First-principles data

When GeMn4SiTa2 (P4/mmm) (on the lattice of V2Mn4GeSi) is calculated with PBEsol, the density of states within about 0.2 eV of the Fermi level is 0.811 states/eV per atom, the shear modulus (Hill average) is 153.0 GPa, the Young's modulus (Hill average) is 405.2 GPa, the elastic constant C11 is 586.7 GPa, the elastic constant C12 is 269.4 GPa and the elastic constant C13 is 277.6 GPa.
When AgSnZr (Pnma) is calculated with PET-OMAD-S (machine-learned potential), the formation energy is -0.36 eV per atom.